DFT results

1. Sr2SnTiO6 (P4/mmm): r2SCAN meta-GGA volume 12.7 A^3/atom
2. ZrMoCN (R3m): revPBE (remark: doubtful: it includes the strain energy of another functional's geometry) heat of formation -0.76 eV/atom